Q: What does r2SCAN-D4//ωB97X-D3(BJ) give for the process AsH2(OH)(g) + e⁻ → AsH(OH)(g) + H⁺(g) + 2e⁻ (remark: not checked against measurements)?
A: The Eth (thermochemical, 0 K) is 16.43 eV.

Task: estimate the r2SCAN-D4//ωB97X-D3(BJ) result for the gas-phase dissociative ionization e⁻ + AcOEt → CH3CH2OCO⁺ + CH3 + 2 e⁻ (parent molecule: ethyl acetate).
Answer: Eth (thermochemical, 0 K) 10.75 eV